* BiSn₂Rh₃ (P6̄2m): r²SCAN smallest principal value of the phonon-limited resistivity tensor at 300 K 7.02 μΩ-cm, maximum-to-minimum directional resistivity ratio 7.76, ρ_ph(77 K) from Ziman's formula with r2SCAN 3.09 μΩ-cm, r2SCAN phonon-limited TCR at 300 K 0.351 % per K, electron transport lifetime τ_tr at 300 K (Drude model, r2SCAN) 19.4 fs, r2SCAN plasma frequency 3.88 eV